[r2SCAN+rVV10] a-Si68C22O10 (ρ = 2.239 g/cm³) (remark: a learned potential made the glass): pressure = -6.2 GPa
[r2SCAN+rVV10] a-B18C64Si18 (ρ = 2.051 g/cm³) (remark: a learned potential made the glass): pressure = -4.2 GPa
[r2SCAN+rVV10] amorphous C73H14Si13 at 2.051 g/cm³ (remark: a learned potential made the glass): pressure = 0.6 GPa
[r2SCAN+rVV10] amorphous C46Si46H8 at 2.660 g/cm³ (remark: a learned potential made the glass): pressure = -8.9 GPa